First-principles data

[harmonic transition-state theory on optB88-vdW//rev-vdW-DF2] formation of cyclo[CCHCH2CH(O)CHCH]* and H* from cyclo[CH(O)CH2CHCHCHCH]* on the Ru(10-15) facet (remark: the same calculation in rev-vdW-DF2 missed its lab check on barriers): 200 °C forward rate constant, log10(k/s⁻¹) = 5.1, 300 °C forward rate constant, log10(k/s⁻¹) = 6.5, 400 °C forward rate constant, log10(k/s⁻¹) = 7.5, log₁₀(k_−1/s⁻¹), reverse step, per site with θ = 1 for each reacting adsorbate, T = 300 °C = 7.0
[harmonic transition-state theory on rev-vdW-DF2] CH2CH(CH)O* dissociation to CH2CH(C)O* + H* at the (321) surface of molybdenum (remark: this method missed its lab check on barriers): 200 °C forward rate constant, log10(k/s⁻¹) = 11.2, 300 °C forward rate constant, log10(k/s⁻¹) = 11.6, 400 °C forward rate constant, log10(k/s⁻¹) = 11.9, log₁₀(k_−1/s⁻¹), reverse step, per site with θ = 1 for each reacting adsorbate, T = 300 °C = 4.3